- Ca8Pt5Au (space group I-4): PBEsol density of states within about 0.4 eV of the Fermi level 0.385 states/eV per atom
- Ti2Al (space group I4/mmm), substitutional cadmium on the aluminum site, 1 in every 9 substituted: r2SCAN density of states within about 0.4 eV of the Fermi level 0.769 states/eV per atom
- Ta2Mo2Se7Te (space group Pm), neutral molybdenum vacancy defect (next to 5 Se and 1 Te), 24-atom simulation cell: HSE06+D3(BJ) density of states within about 0.4 eV of the Fermi level 0.300 states/eV per atom
- ordered Ta0.5Nb0.5W3 (space group P4/mmm), substitutional molybdenum on the tantalum site, 1 in every 4 substituted: HSE06 density of states within about 0.4 eV of the Fermi level 0.327 states/eV per atom
- Ga-III (space group I4/mmm): r2SCAN density of states within about 0.4 eV of the Fermi level 0.369 states/eV per atom
- Hf3C2Sn (space group P63/mmc), neutral Sn vacancy, 36-atom cell: HSE06 density of states within about 0.4 eV of the Fermi level 0.278 states/eV per atom
- delta′-dititanium nitride (space group I41/amd), substitutional vanadium on the titanium site, 25% V doping: r2SCAN+D3(BJ)-ATM density of states within about 0.4 eV of the Fermi level 0.526 states/eV per atom
- In3AlN2P2 (space group Pmm2), neutral phosphorus-on-aluminum antisite defect, 32-atom simulation cell: PBEsol density of states within about 0.4 eV of the Fermi level 0.098 states/eV per atom
- W2Mo5CrN8 (space group P3m1): rMS-RPBEl density of states within about 0.4 eV of the Fermi level 0.464 states/eV per atom
- L21 TaCo2Al, substitutional bismuth on the tantalum site, 1 in every 8 substituted: r2SCAN+rVV10 density of states within about 0.4 eV of the Fermi level 0.225 states/eV per atom, spin polarisation near the Fermi level 95.88 %, net spin moment of the cell 16 μB, largest spin moment on one atom 1.237 μB
- ZrGaAl2 (space group P4/mmm), neutral zirconium vacancy defect, 32-atom simulation cell: PBEsol density of states within about 0.4 eV of the Fermi level 0.354 states/eV per atom
- Ti2CoGe (space group Pmc21): PBEsol density of states within about 0.4 eV of the Fermi level 0.898 states/eV per atom